When the (100) surface of WMoGe2Si2 (C2/m) (4.0 Å film) is calculated with PET-OMat-S (machine-learned potential), the specific surface energy is 1.59 J/m^2.